With r2SCAN+rVV10, we obtain for NaTe (space group P2₁/c) an E_f of -0.83 eV per atom. Measurements on NaTe (phase not stated) find a formation enthalpy of -41.4 kcal/mol, or -0.898 eV/atom (298 K). Calculations on Ca2LaOsO6 (space group Pc) with DFT-r2SCAN yield an E_f of -2.73 eV per atom. Calculations on ThNiSi2 (space group Cmcm) with BEEF-vdW yield an E_f of -0.83 eV per atom. With DFT-r2SCAN, we obtain for LaCoAl3 (space group I4mm) an E_f of -0.39 eV per atom. With DFT-r2SCAN, we obtain for TlU2O6 (space group Fm-3m) an E_f of -2.96 eV per atom. Calculations on cubic perovskite CsYbF₃ (space group Pm3̄m) with DFT-r2SCAN yield an E_f of -3.59 eV per atom. Calculations on CdZn7 (space group P-6m2) with DFT-r2SCAN yield an E_f of 0.05 eV per atom. With DFT-r2SCAN, we obtain for CoSbSe (space group P2₁3) (ISPIN = 1) an E_f of -0.27 eV per atom. With DFT-r2SCAN, we obtain for magnesium phosphide (Mg₃P₂) (space group Ia3̄) an E_f of -0.82 eV per atom. Measurements on Mg3P2 (Ia-3) find a formation enthalpy of -464 kJ/mol (298 K). Calculations on Nb₂SeI₅ (space group Cc) with r2SCAN+rVV10 yield an E_f of -0.65 eV per atom. With DFT-r2SCAN, we obtain for Pr₂ZnO₄ (space group C2/m) an E_f of -2.94 eV per atom. With r2SCAN+U, we obtain for FeRuF₆ (space group R3̄) an E_f of -2.23 eV per atom. Calculations on PBr₃Cl₁₄ (space group R3) with r2SCAN+D4 yield an E_f of -0.36 eV per atom. Calculations on NaCoSi (space group P4/nmm) with DFT-r2SCAN yield an E_f of -0.16 eV per atom. With DFT-r2SCAN, we obtain for silver orthoborate (Ag₃BO₃) (space group R32) an E_f of -0.97 eV per atom. With vdW-DF3-opt2, we obtain for chalcopyrite silver gallium sulfide an E_f of -0.53 eV per atom. Measurements on it find a formation enthalpy of -302.8 kJ/mol (298 K, EMF).